Computed values

rock salt-type ZnO:Ca (16.7% of cations), stress-free, Zn40Ca8O48 SQS supercell, one configuration | r2SCAN (remark: the same calculation in r2SCAN+rVV10 missed its lab check) | relative energy with respect to the wurtzite phase: 132.3 meV per formula unit